Computed values

crystal & symmetry & method & result \\
\hline
orthorhombic ordered BaSe$_{0.25}$Te$_{0.75}$ & Pmmm, orthorhombic & r²SCAN0+SOC & average volume per atom 42.0 Å^3/atom \\
monoclinic AlScTe$_3$ & P2$_1$/m, monoclinic & PBEsol & Hill-averaged shear modulus G$_H$ 11.68 GPa; polycrystalline Young's modulus (Hill) 30.16 GPa; ν (Hill average) 0.291; polycrystalline longitudinal sound velocity 2.880 km/s; transverse acoustic velocity v$_T$ in polycrystalline form 1.563 km/s \\